First-principles data

Within r²SCAN+rVV10 and r²SCAN, AgAlTeSe (I212121) is found to have a largest clamped film e31f of 0.27 C/m² and a largest harvesting figure of 0.9 GPa.
Within r²SCAN+U and HSE06, AgMnV2O7 (C2) is found to have a largest clamped film e31f of 1.48 C/m².
KLiN2H4S2O6 (P21) was studied in DFT (r2SCAN), where its largest clamped film e31f equals 0.17 C/m² and its largest harvesting figure equals 0.65 GPa.
Ag2ScGaSe4 (I-4) was studied in r²SCAN+rVV10 and r²SCAN, where its largest clamped film e31f equals 0.26 C/m² and its largest harvesting figure equals 0.77 GPa.